With a learned potential, harmonic, on a structure that the potential relaxed and DFT didn't, we obtain for tetragonal Ti₂MoSnH₂ in P4₂/mmc (element: H) a lowest optical phonon at Γ (negative if imaginary) by a learned potential of 108 cm⁻¹, a highest phonon at Γ without the LO shift by a learned potential of 1534 cm⁻¹, a lowest phonon among the waves that double the cell (negative if imaginary) by a learned potential of 77 cm⁻¹, a most imaginary phonon (negative, or 0 if there is none) by a learned potential of 0 cm⁻¹, a top of the phonon spectrum by a learned potential of 1543 cm⁻¹ and a mean phonon frequency by a learned potential of 546 cm⁻¹.

With a learned potential, harmonic, on a structure that the potential relaxed and DFT didn't, we obtain for SrPtSb-type BaPtAs a lowest optical phonon at Γ (negative if imaginary) by a learned potential of 74 cm⁻¹, a highest phonon at Γ without the LO shift by a learned potential of 205 cm⁻¹, a lowest phonon among the waves that double the cell (negative if imaginary) by a learned potential of 53 cm⁻¹, a most imaginary phonon (negative, or 0 if there is none) by a learned potential of 0 cm⁻¹, a top of the phonon spectrum by a learned potential of 211 cm⁻¹ and a mean phonon frequency by a learned potential of 107 cm⁻¹.

With a learned potential, harmonic, on a structure that the potential relaxed and DFT didn't, we obtain for Y6Se5 in C2/m a lowest optical phonon at Γ (negative if imaginary) by a learned potential of 63 cm⁻¹, a highest phonon at Γ without the LO shift by a learned potential of 234 cm⁻¹, a lowest phonon among the waves that double the cell (negative if imaginary) by a learned potential of 47 cm⁻¹, a most imaginary phonon (negative, or 0 if there is none) by a learned potential of 0 cm⁻¹, a top of the phonon spectrum by a learned potential of 234 cm⁻¹ and a mean phonon frequency by a learned potential of 146 cm⁻¹.

With a learned potential, harmonic, on a structure that the potential relaxed and DFT didn't, we obtain for orthorhombic GaPH₂Br₂ in Imm2 a lowest optical phonon at Γ (negative if imaginary) by a learned potential of 47 cm⁻¹, a highest phonon at Γ without the LO shift by a learned potential of 2491 cm⁻¹, a lowest phonon among the waves that double the cell (negative if imaginary) by a learned potential of 19 cm⁻¹, a most imaginary phonon (negative, or 0 if there is none) by a learned potential of 0 cm⁻¹, a top of the phonon spectrum by a learned potential of 2492 cm⁻¹ and a mean phonon frequency by a learned potential of 528 cm⁻¹.

With a learned potential, harmonic, on a structure that the potential relaxed and DFT didn't, we obtain for orthorhombic Ge₄Ir₂S₅ in Cmc2₁ a lowest optical phonon at Γ (negative if imaginary) by a learned potential of 72 cm⁻¹, a highest phonon at Γ without the LO shift by a learned potential of 413 cm⁻¹, a lowest phonon among the waves that double the cell (negative if imaginary) by a learned potential of 35 cm⁻¹, a most imaginary phonon (negative, or 0 if there is none) by a learned potential of 0 cm⁻¹, a top of the phonon spectrum by a learned potential of 413 cm⁻¹ and a mean phonon frequency by a learned potential of 238 cm⁻¹.

With a learned potential, harmonic, on a structure that the potential relaxed and DFT didn't, we obtain for rhombohedral AgCa₃SbO₆ in R3̄c (element: Sb) a lowest optical phonon at Γ (negative if imaginary) by a learned potential of 50 cm⁻¹, a highest phonon at Γ without the LO shift by a learned potential of 672 cm⁻¹, a lowest phonon among the waves that double the cell (negative if imaginary) by a learned potential of 48 cm⁻¹, a most imaginary phonon (negative, or 0 if there is none) by a learned potential of 0 cm⁻¹, a top of the phonon spectrum by a learned potential of 689 cm⁻¹ and a mean phonon frequency by a learned potential of 309 cm⁻¹.

Calculations on cubic ordered BaZr₀.₅Ti₀.₅O₃ in Fm3̄m with a learned potential, harmonic, on a structure that the potential relaxed and DFT didn't yield a lowest optical phonon at Γ (negative if imaginary) by a learned potential of 125 cm⁻¹, a highest phonon at Γ without the LO shift by a learned potential of 803 cm⁻¹, a lowest phonon among the waves that double the cell (negative if imaginary) by a learned potential of 97 cm⁻¹, a most imaginary phonon (negative, or 0 if there is none) by a learned potential of 0 cm⁻¹, a top of the phonon spectrum by a learned potential of 803 cm⁻¹ and a mean phonon frequency by a learned potential of 304 cm⁻¹.

Calculations on Cs2NaRhF6 in Fm-3m with a learned potential, harmonic, on a structure that the potential relaxed and DFT didn't yield a lowest optical phonon at Γ (negative if imaginary) by a learned potential of 81 cm⁻¹, a highest phonon at Γ without the LO shift by a learned potential of 534 cm⁻¹, a lowest phonon among the waves that double the cell (negative if imaginary) by a learned potential of 55 cm⁻¹, a most imaginary phonon (negative, or 0 if there is none) by a learned potential of 0 cm⁻¹, a top of the phonon spectrum by a learned potential of 550 cm⁻¹ and a mean phonon frequency by a learned potential of 234 cm⁻¹.

Calculations on orthorhombic LaAu₃TlIn₃ in Pmm2 (element: La) with a learned potential, harmonic, on a structure that the potential relaxed and DFT didn't yield a lowest optical phonon at Γ (negative if imaginary) by a learned potential of 30 cm⁻¹, a highest phonon at Γ without the LO shift by a learned potential of 169 cm⁻¹, a lowest phonon among the waves that double the cell (negative if imaginary) by a learned potential of 19 cm⁻¹, a most imaginary phonon (negative, or 0 if there is none) by a learned potential of 0 cm⁻¹, a top of the phonon spectrum by a learned potential of 185 cm⁻¹ and a mean phonon frequency by a learned potential of 95 cm⁻¹.

Calculations on La2Nb3Ge4 in Pnma (element: Ge) with a learned potential, harmonic, on a structure that the potential relaxed and DFT didn't yield a lowest optical phonon at Γ (negative if imaginary) by a learned potential of 72 cm⁻¹, a highest phonon at Γ without the LO shift by a learned potential of 259 cm⁻¹, a lowest phonon among the waves that double the cell (negative if imaginary) by a learned potential of 39 cm⁻¹, a most imaginary phonon (negative, or 0 if there is none) by a learned potential of 0 cm⁻¹, a top of the phonon spectrum by a learned potential of 260 cm⁻¹ and a mean phonon frequency by a learned potential of 167 cm⁻¹.

Calculations on orthorhombic RbBa₃As₂H in Imm2 (element: Ba) with PET-MAD, harmonic (on a structure that the potential relaxed and DFT didn't) yield a lowest optical phonon at Γ (negative if imaginary) by a learned potential of 32 cm⁻¹, a highest phonon at Γ without the LO shift by a learned potential of 979 cm⁻¹, a lowest phonon among the waves that double the cell (negative if imaginary) by a learned potential of 17 cm⁻¹, a most imaginary phonon (negative, or 0 if there is none) by a learned potential of 0 cm⁻¹, a top of the phonon spectrum by a learned potential of 1048 cm⁻¹ and a mean phonon frequency by a learned potential of 189 cm⁻¹.

With a learned potential, harmonic, on a structure that the potential relaxed and DFT didn't, we obtain for PbLuInS4 in Pnma (element: Pb) a lowest optical phonon at Γ (negative if imaginary) by a learned potential of 25 cm⁻¹, a highest phonon at Γ without the LO shift by a learned potential of 341 cm⁻¹, a lowest phonon among the waves that double the cell (negative if imaginary) by a learned potential of 21 cm⁻¹, a most imaginary phonon (negative, or 0 if there is none) by a learned potential of 0 cm⁻¹, a top of the phonon spectrum by a learned potential of 343 cm⁻¹ and a mean phonon frequency by a learned potential of 170 cm⁻¹.

Calculations on Ir2BeZn in Fm-3m (element: Zn) with a learned potential, harmonic, on a structure that the potential relaxed and DFT didn't yield a lowest optical phonon at Γ (negative if imaginary) by a learned potential of 136 cm⁻¹, a highest phonon at Γ without the LO shift by a learned potential of 365 cm⁻¹, a lowest phonon among the waves that double the cell (negative if imaginary) by a learned potential of 61 cm⁻¹, a most imaginary phonon (negative, or 0 if there is none) by a learned potential of 0 cm⁻¹, a top of the phonon spectrum by a learned potential of 365 cm⁻¹ and a mean phonon frequency by a learned potential of 206 cm⁻¹.

Calculations on hexagonal NaCu₃In₅ in P6/mmm (element: Na) with a learned potential, harmonic, on a structure that the potential relaxed and DFT didn't yield a lowest optical phonon at Γ (negative if imaginary) by a learned potential of 41 cm⁻¹, a highest phonon at Γ without the LO shift by a learned potential of 218 cm⁻¹, a lowest phonon among the waves that double the cell (negative if imaginary) by a learned potential of 20 cm⁻¹, a most imaginary phonon (negative, or 0 if there is none) by a learned potential of 0 cm⁻¹, a top of the phonon spectrum by a learned potential of 218 cm⁻¹ and a mean phonon frequency by a learned potential of 112 cm⁻¹.

Calculations on tetragonal Pt₅GaAs in P4/mmm with a learned potential, harmonic, on a structure that the potential relaxed and DFT didn't yield a lowest optical phonon at Γ (negative if imaginary) by a learned potential of 69 cm⁻¹, a highest phonon at Γ without the LO shift by a learned potential of 253 cm⁻¹, a lowest phonon among the waves that double the cell (negative if imaginary) by a learned potential of -36 cm⁻¹, a most imaginary phonon (negative, or 0 if there is none) by a learned potential of -36 cm⁻¹ and a top of the phonon spectrum by a learned potential of 265 cm⁻¹.

Calculations on monoclinic Nb₂Mo₂O₁₁ in C2 with a learned potential, harmonic, on a structure that the potential relaxed and DFT didn't yield a lowest optical phonon at Γ (negative if imaginary) by a learned potential of 53 cm⁻¹, a highest phonon at Γ without the LO shift by a learned potential of 988 cm⁻¹, a lowest phonon among the waves that double the cell (negative if imaginary) by a learned potential of -60 cm⁻¹, a most imaginary phonon (negative, or 0 if there is none) by a learned potential of -60 cm⁻¹ and a top of the phonon spectrum by a learned potential of 1050 cm⁻¹.